DFT results

When Ti3AlB4 (P63/mmc, #194) is calculated with DFT-r2SCAN, the magnetic moment is 0.0 μB per atom.
We ran DFT-r2SCAN on RhPbBi (Fmmm, #69) and found that its magnetic moment is 0.0 μB per atom.
When Li2MgZnAs2 (I-42d, #122) is calculated with DFT-r2SCAN, the magnetic moment is 0.0 μB per atom.
We ran DFT-r2SCAN on NaSc2Al7C7 (P-6m2, #187) and found that its magnetic moment is 0.0 μB per atom.
We ran DFT-r2SCAN on L12 Pt3Ag (Pm-3m, #221) and found that its magnetic moment is 0.0 μB per atom.
We ran DFT-PBEsol on Th2CuAu3 (P6/mmm) and found that its magnetic moment is 0.0 μB per atom.
We ran r²SCANh on Y6Ge2RuS14 (P3, #143) and found that its magnetic moment is 0.0 μB per atom.
When NaAg3Ti4O12 (Im-3, #204) is calculated with DFT-r2SCAN, the magnetic moment is 0.0 μB per atom.